DFT results

- shorted BaTiO₃ FeCAP (P4mm phase, (001) orientation) with SrO-terminated SrRuO₃(001) on both sides, 17 cation planes thick, ending in TiO2, cubic perovskite SrRuO3 strained to fit the film, abrupt single-domain model, with Zr in place of all the outermost cations at its top interface, polarized away from the top interface, at the interface that the polarization points toward: r2SCAN+rVV10 (remark: not checked against measurements) N_contacts/A for Ti(film)–O(electrode) 6.4 per nm², minimum d(Ti–O) across the interface (film Ti, electrode O) 1.83 Å, mean separation of film Ti and electrode O atoms in contact across the interface 1.83 Å, N_contacts/A for O(film)–Sr(electrode) 25.4 per nm², minimum d(O–Sr) across the interface (film O, electrode Sr) 2.81 Å, mean separation of film O and electrode Sr atoms in contact across the interface 2.81 Å